rhombohedral CrMg2Y3S8 (R-3m)
functional: DFT (r2SCAN)
mean Bader atomic volume of yttrium: 14.1 Å3
mean Bader atomic volume of magnesium: 6.8 Å3
mean Bader atomic volume of chromium: 10.6 Å3
mean Bader atomic volume of sulfur: 32.3 Å3

orthorhombic Pd4Y (Imma)
functional: DFT (r2SCAN)
mean Bader atomic volume of yttrium: 13.4 Å3
mean Bader atomic volume of palladium: 17.9 Å3

NaNbO3 (Pmn21)
functional: DFT (r2SCAN)
mean Bader atomic volume of sodium: 8.1 Å3
mean Bader atomic volume of niobium: 9.0 Å3
mean Bader atomic volume of oxygen: 14.1 Å3

Y3Ni2Cu9 (Immm)
functional: DFT (r2SCAN)
mean Bader atomic volume of yttrium: 14.8 Å3
mean Bader atomic volume of nickel: 14.4 Å3
mean Bader atomic volume of copper: 15.4 Å3

cubic CoFe (Fd-3m)
functional: DFT (r2SCAN)
mean Bader atomic volume of iron: 11.1 Å3
mean Bader atomic volume of cobalt: 11.6 Å3

orthorhombic Ni2ScCaSi4 (Amm2)
functional: DFT (r2SCAN)
mean Bader atomic volume of calcium: 12.3 Å3
mean Bader atomic volume of scandium: 11.4 Å3
mean Bader atomic volume of nickel: 15.5 Å3
mean Bader atomic volume of silicon: 17.7 Å3

triclinic Mn3Li2O7 (P-1)
functional: r²SCAN+U
mean Bader atomic volume of lithium: 3.1 Å3
mean Bader atomic volume of manganese: 6.7 Å3
mean Bader atomic volume of oxygen: 13.2 Å3

tetragonal GaCu4Ca2Ge3 (P-4m2)
functional: DFT (r2SCAN)
mean Bader atomic volume of calcium: 13.5 Å3
mean Bader atomic volume of copper: 16.0 Å3
mean Bader atomic volume of gallium: 17.5 Å3
mean Bader atomic volume of germanium: 21.0 Å3

TiNb2O7 (Cm)
functional: DFT (r2SCAN)
mean Bader atomic volume of titanium: 7.2 Å3
mean Bader atomic volume of niobium: 9.3 Å3
mean Bader atomic volume of oxygen: 15.0 Å3

hexagonal Hf4C2TeS (P-6m2)
functional: DFT (r2SCAN)
mean Bader atomic volume of hafnium: 12.8 Å3
mean Bader atomic volume of carbon: 14.8 Å3
mean Bader atomic volume of tellurium: 27.3 Å3
mean Bader atomic volume of sulfur: 21.3 Å3

rhombohedral CaFe2O7B2 (R32)
functional: r²SCAN+U
mean Bader atomic volume of calcium: 12.2 Å3
mean Bader atomic volume of iron: 10.1 Å3
mean Bader atomic volume of boron: 1.7 Å3
mean Bader atomic volume of oxygen: 17.2 Å3

tetragonal OsFr4O4 (I4/m)
functional: r²SCAN+rVV10
mean Bader atomic volume of francium: 36.5 Å3
mean Bader atomic volume of osmium: 21.9 Å3
mean Bader atomic volume of oxygen: 15.4 Å3

cubic U3CaCs4O12 (Im-3m)
functional: DFT (r2SCAN)
mean Bader atomic volume of cesium: 28.5 Å3
mean Bader atomic volume of calcium: 12.9 Å3
mean Bader atomic volume of uranium: 14.3 Å3
mean Bader atomic volume of oxygen: 14.5 Å3

tetragonal Cu2SrP4 (I4/mmm)
functional: DFT (r2SCAN)
mean Bader atomic volume of strontium: 19.8 Å3
mean Bader atomic volume of copper: 14.1 Å3
mean Bader atomic volume of phosphorus: 20.2 Å3

PdAg6Au12 (R-3)
functional: DFT (r2SCAN)
mean Bader atomic volume of palladium: 16.5 Å3
mean Bader atomic volume of silver: 15.8 Å3
mean Bader atomic volume of gold: 18.1 Å3

tetragonal GaNi6Nb (P4/mmm)
functional: DFT (r2SCAN)
mean Bader atomic volume of niobium: 11.9 Å3
mean Bader atomic volume of nickel: 11.5 Å3
mean Bader atomic volume of gallium: 11.3 Å3